Calculations on PbGe3 (P-4m2) with LAK yield a density of states within about 0.4 eV of the Fermi level of 0.066 states/eV per atom.
With DFT (PBEsol), we obtain for Hg substituting for In (16-fold site) in Cu7In6 (R-3m) (1 in 24) a density of states within about 0.4 eV of the Fermi level of 0.338 states/eV per atom.
Calculations on silver on the nickel site (AgNi) in Ni4CuIn (F-43m) (1 in 16) with vdW-DF (remark: not the ground state; doubtful: it includes the strain energy of another functional's geometry) yield a substitution energy of 1.1 eV.
With SOGGA, we obtain for Y substituting for La in La2Rh2In (P4/mbm) (1 in 12) a density of states within about 0.4 eV of the Fermi level of 0.671 states/eV per atom.
Calculations on Sc4InC2S (P-6m2) with DFT (r2SCAN) yield a formation energy of -1.2 eV per atom.
Calculations on a 2D sheet of NiC4N2H8O4 (C2/m) (2 layers) with rVV10 yield a cleavage energy of 0.5 J/m².
Calculations on KCrO2 (P63/mmc) with PBEsol+DMFT (remark: not the ground state) yield a largest lasting moment of a d shell in the paramagnet of 2.942 μB and a largest instantaneous moment of a d shell of 3.077 μB.
Calculations on Ti3Cu2Al (P4/mmm) with DFT (PBEsol) yield a density of states within about 0.4 eV of the Fermi level of 1.042 states/eV per atom.
Calculations on LaRu2Sb2 (I4/mmm) with DFT (PBEsol) yield a density of states within about 0.2 eV of the Fermi level of 0.513 states/eV per atom, a shear modulus (Hill average) of 54.98 GPa, a Young's modulus (Hill average) of 143.5 GPa, an elastic constant C11 of 187.8 GPa, an elastic constant C12 of 105.8 GPa and an elastic constant C13 of 84.43 GPa.
Calculations on platinum on the indium site (PtIn) in InAs (1 in 16) with PBEsol+SOC (remark: doubtful: the moment doesn't fit the electron count, so bands are partly filled on this k-mesh) yield a net spin moment of the cell of 1.558 μB, a largest spin moment on one atom of 0.404 μB and a largest orbital moment on one atom, in size of 0.118 μB.
Calculations on arsenic on the tin site (AsSn) (next to 6 Nb and 6 Sn) in Nb3TiC2Sn2 (P3m1) (1 in 8) with r2SCAN+SOC yield a density of states within about 0.4 eV of the Fermi level of 0.473 states/eV per atom.
With DFT (PBEsol), we obtain for cadmium on the cobalt site (CdCo) in Ta2Co (I4/mcm) (1 in 8) a density of states within about 0.4 eV of the Fermi level of 0.931 states/eV per atom.
With hybrid DFT (HSE06), we obtain for tellurium on the selenium site (TeSe) (next to 3 Cr and 1 Cu) in SnCuCr4Se8 (I-4m2) (1 in 16) a net spin moment of the cell of 23.85 μB and a largest spin moment on one atom of 3.146 μB.
Calculations on a neutral vacancy on the platinum sublattice (VPt) (5-fold site) in Ca2ZrPt3Ge4 (P-4m2) (30-atom cell, from the pure elements) with DFT (PBEsol) yield a formation energy of 1.8 eV.
With DFT (PBEsol), we obtain for the (100) surface of Zn5S3Se2 (Imm2) (7.7 Å film) an ionization energy of 5.9 eV.
With hybrid DFT (HSE06), we obtain for a neutral vacancy on the thallium sublattice (VTl) in Tl3BO3 (P63/m) (28-atom cell) (remark: doubtful) a net spin moment of the cell of 0.000 μB and a largest spin moment on one atom of 0.000 μB.
With PET-OMat-S (machine-learned potential), we obtain for lanthanum on the tungsten site (LaW) in WAl12 (Im-3) (1 in 4) a substitution energy of 3.6 eV.
With DFT (PBEsol), we obtain for ruthenium on the iron site (RuFe) (next to 4 Co and 4 Fe) in Fe2CoGe (F-43m) (1 in 16) a density of states within about 0.4 eV of the Fermi level of 0.686 states/eV per atom, a spin polarisation near the Fermi level of -4.26 %, a net spin moment of the cell of 39.37 μB and a largest spin moment on one atom of 2.660 μB.
Calculations on cadmium on the tin site (CdSn) (4-fold site) in Ru3Sn7 (Im-3m) (1 in 28) with r2SCAN+D3(BJ)-ATM (remark: doubtful) yield a substitution energy of 0.8 eV.
Calculations on the (110) surface of YScAgZn (F-43m) (9.8 Å film) with DFT (PBEsol) yield a work function of 3.6 eV.
Calculations on the (001) surface of Ti3TaMo8 (Immm) (14.3 Å film) with hybrid DFT (HSE06) yield a work function of 4.1 eV.
Calculations on ScPtPdIn (F-43m) with DFT (PBEsol) yield an elastic constant C44 of 73.99 GPa and a Poisson's ratio (Hill average) of 0.384.
With DFT-LDA, we obtain for Zr5Te4 (001) (I4/m) (7.6 Å film) (remark: doubtful: it includes the strain energy of another functional's geometry) a surface energy of 1.5 J/m².
With HSE12s, we obtain for manganese on the ruthenium site (MnRu) in LaYRu4 (F-43m) (1 in 16) a density of states within about 0.4 eV of the Fermi level of 0.546 states/eV per atom, a spin polarisation near the Fermi level of -15.29 % and a largest spin moment on one atom of 4.252 μB.
Calculations on the (001) surface of KLiO (Cmce) (12.8 Å film) with WC (remark: doubtful: it includes the strain energy of another functional's geometry) yield a surface energy of 1.0 J/m².
Calculations on a neutral vacancy on the tantalum sublattice (VTa) (site 3 of 3) in ordered TaAs0.4P0.6 (P-6m2) (30-atom cell) with DFT (r2SCAN) yield a mean outward shift of the defect site's first shell of neighbours of -0.019 Å and a largest shift of a host atom of 0.052 Å.
With r2SCAN+SOC, we obtain for Ag2HgGeS3Se (010) (Cm) (7.9 Å film) (remark: doubtful: it includes the strain energy of another functional's geometry) a surface energy of 0.3 J/m².
With optB88-vdW, we obtain for NbW4 (110) (C2/m) (12.7 Å film) a work function of 4.7 eV.
With r2SCAN+rVV10, we obtain for the (110) surface of B2CS (I-42d) (7.3 Å film) an electron affinity of 4.3 eV.
Calculations on ytterbium on the yttrium site (YbY) (site 1 of 2) in YSi3 (I4/mmm) (1 in 8) with DFT (PBEsol) (remark: doubtful: the average over energy may be far from the value at the Fermi level itself, and can even change the other way) yield a density of states within about 0.4 eV of the Fermi level of 0.395 states/eV per atom.
With hybrid DFT (HSE06), we obtain for Co3CuAl2 (110) (P4mm) (5.9 Å film) a magnetic moment of 0.8 μB per atom.
Calculations on Ag5BiTe6 (010) (C2/m) (18.6 Å film) with r2SCAN+SOC (remark: doubtful: it includes the strain energy of another functional's geometry) yield a surface energy of 0.4 J/m².